Simulation summary

GaAlPSb (I-4m2) by r2SCAN+SOC (remark: doubtful: it includes the strain energy of another functional's geometry) -> formation enthalpy -0.36 eV atom⁻¹
In2GaP2As (P3m1) by PET-OMat-S (machine-learned potential) -> formation enthalpy -0.27 eV atom⁻¹
rutile HfO2 (P42/mnm) by r²SCAN -> formation enthalpy -3.89 eV atom⁻¹ [experiment: HfO2 (phase not stated): formation enthalpy -273.6 kcal/mol, or -3.955 eV/atom (298.15 K, combustion calorimetry)]
O8SiSn2Ti (Cmm2) by MACE-MPA-0 (machine-learned potential) -> formation enthalpy -2.34 eV atom⁻¹
N8Sn6Sr (Imm2) by PBE (remark: doubtful: it includes the strain energy of another functional's geometry) -> formation enthalpy 0.28 eV atom⁻¹
γ'-CMo (P6_3/mmc) by PBEsol -> formation enthalpy -0.13 eV atom⁻¹ [experiment: CMo (phase not stated): formation enthalpy -28.5 kJ/mol (298.15 K)]
FeMg8Sc2 (P4/mmm) by PBE -> formation enthalpy 0.08 eV atom⁻¹
NbTi4N5 (R-3m) by r2SCAN+SOC (remark: doubtful: it includes the strain energy of another functional's geometry) -> formation enthalpy -1.79 eV atom⁻¹
S6TeW (P4/mmm) by PBEsol -> formation enthalpy 0.44 eV atom⁻¹
cubic Cl3CsPb (Pm-3m) by optB86b-vdW (remark: doubtful: it includes the strain energy of another functional's geometry) -> formation enthalpy -1.70 eV atom⁻¹
O6SnSrZr2 (P4/mmm) by PW91 (remark: doubtful: it includes the strain energy of another functional's geometry) -> formation enthalpy -2.89 eV atom⁻¹
Br5IPbRb2Sn (Pmmm) by PET-OMat-S (machine-learned potential) -> formation enthalpy -1.28 eV atom⁻¹
InBNP (P3m1) by LDA (remark: doubtful: it includes the strain energy of another functional's geometry) -> formation enthalpy 0.14 eV atom⁻¹
Ba2Se6TiZr (Pmm2) by PW91 (remark: doubtful: it includes the strain energy of another functional's geometry) -> formation enthalpy -1.64 eV atom⁻¹
CoFe2Pt (Pmmm) by PBE -> formation enthalpy -0.09 eV atom⁻¹
NiCu7 (Cmmm) by LDA -> formation enthalpy 0.01 eV atom⁻¹
Al3In5N8 (Cmm2) by PET-MAD-S 1.6 (machine-learned potential) -> formation enthalpy -0.63 eV atom⁻¹
As2Ga5P2Sb (R3m) by PET-OMAD-S (machine-learned potential) -> formation enthalpy -0.27 eV atom⁻¹
Hg2S4SeZn3 (R3m) by PBEsol -> formation enthalpy -0.50 eV atom⁻¹
ReB2-type B2Ru by PBE (remark: doubtful: it includes the strain energy of another functional's geometry) -> formation enthalpy -0.29 eV atom⁻¹
Bi2Se2Te (I-4m2) by LDA -> formation enthalpy 0.05 eV atom⁻¹ [experiment: Bi2Se2Te (R-3m): formation enthalpy -128 kJ/mol]
N4NbZr3 (P-6m2) by PBE -> formation enthalpy -1.55 eV atom⁻¹
Mn6N2PtRu (P4/mmm) by PET-OMat-S (machine-learned potential) -> formation enthalpy -0.28 eV atom⁻¹
Co3IrSi4 (R3) by MACE-MPA-0 (machine-learned potential) -> formation enthalpy -0.61 eV atom⁻¹
Mg2CuGeO4 (Cm) by rev-vdW-DF2 -> formation enthalpy -1.87 eV atom⁻¹
Co8Nb2TaTi (P3m1) by PBEsol (remark: doubtful) -> formation enthalpy -0.24 eV atom⁻¹
Mo3O12W (Pm) by LDA (remark: doubtful: it includes the strain energy of another functional's geometry) -> formation enthalpy -2.25 eV atom⁻¹
cubic antiperovskite Ca3OSi by r²SCAN -> formation enthalpy -1.64 eV atom⁻¹
Ca2O6SnTi (P4/mmm) by SevenNet-0 (machine-learned potential) -> formation enthalpy -2.61 eV atom⁻¹
Al9Ga6Gd5 (R-3m) by PBE+U -> formation enthalpy -0.45 eV atom⁻¹
AlBP2 (P-3m1) by PBEsol (remark: doubtful: it includes the strain energy of another functional's geometry) -> formation enthalpy 0.06 eV atom⁻¹
Mo2SSeTe2 (Cm) by LDA (remark: doubtful: it includes the strain energy of another functional's geometry) -> formation enthalpy -0.51 eV atom⁻¹